DFT results

* hexagonal MgCuP in P6_3mc: r2SCAN meta-GGA mean electron mass 0.35 m_e
* rhombohedral Mn2Rh4GaGe in R-3m: r2SCAN meta-GGA volume 13.7 Å³/atom
* Sc3Co7B2 in R-3m: r2SCAN meta-GGA mean Bader basin volume (Sc) 10.5 Å³, mean Bader basin volume (Co) 13.6 Å³, mean Bader basin volume (B) 8.5 Å³
* tetragonal LiPuOTe in P4/nmm: r2SCAN meta-GGA mean Bader basin volume (Li) 3.7 Å³, mean Bader basin volume (Pu) 20.0 Å³, mean Bader basin volume (O) 12.6 Å³, mean Bader basin volume (Te) 45.4 Å³
* orthorhombic Ta4Ga2C in Pbam: r2SCAN meta-GGA reflectance (450 nm) 48 %, reflectance (550 nm) 49 %, reflectance (633 nm) 50 %, reflectance (650 nm) 50 %
* rhombohedral Mg4PdAu3 in R-3m: r2SCAN meta-GGA unscreened plasma energy of free electrons 7.46 eV, least unscreened plasma energy over polarisations 6.73 eV, lowest plasmon 13.37 eV, plasmonic quality −ε1/ε2 at 633 nm 1.6, sunlight absorbed by an opaque piece 17 %, daylight through a 10 nm film 27 %
* tetragonal CuCoCrO4 in P4_122: r²SCAN+U volume 10.2 Å³/atom
* cubic Ni2PdS4 in Fd-3m: r2SCAN meta-GGA net moment 0.04 μB/atom
* hexagonal Nb4C2SbS in P-6m2: r2SCAN meta-GGA field gradient Vzz (C) 0.37 ×10²¹ V/m², field gradient's asymmetry (C) 0.00, field gradient Vzz (Sb) -16.0 ×10²¹ V/m², field gradient's asymmetry (Sb) 0.00, quadrupole coupling size (Sb) 210 MHz, highest NQR line (Sb) 63.0 MHz
* cubic CaLaAg2 in Fm-3m: r2SCAN meta-GGA elastic constant (C11) 71.5 GPa, elastic constant (C12) 39.5 GPa, elastic constant (C44) 23.0 GPa
* trigonal TaW2Se2S4 in P3m1: r²SCAN+rVV10 states at Fermi level with spin-orbit coupling 0.15 per eV per atom
* orthorhombic Hf3Mn4P4 in Immm: r2SCAN meta-GGA mean spins with what they induce (Mn) 2.28 μB
* monoclinic Tl2PtBr4Cl2 in C2/m: r²SCAN+rVV10 hole mass (at 3° from the normal to the bc plane) 1.2 m_e, hole mass (along b) 1.7 m_e, hole mass (at 3° from c) 2.6 m_e
* cubic Sr4P2Te in Fd-3m: r²SCAN+rVV10 shifted to the HSE06 gap direct absorption at 589 nm 0.00 per μm, efficiency of an ideal solar cell 0.5 μm thick by direct absorption 5.9 %
* trigonal KMgCrBr6 in P-31c: r²SCAN+U+rVV10 net moment 0.33 μB/atom
* monoclinic Ba3Bi in P2_1/m: r²SCAN+rVV10 bulk modulus 15 GPa